Simulation summary

Calculations on gadolinium-doped wurtzite AlN (16.7% of cation sites) (no applied stress, one SQS realization with cell contents Al40Gd8N48, uniformly poled (one domain)) with DFT-LDA (remark: not checked against measurements) yield a piezoelectric stress constant e33 of 1.77 C/m2, a piezoelectric stress constant e31 of -0.75 C/m2, a piezoelectric stress constant e15 of -0.44 C/m2 and an effective thin-film piezoelectric coefficient e31,f of -1.49 C/m2.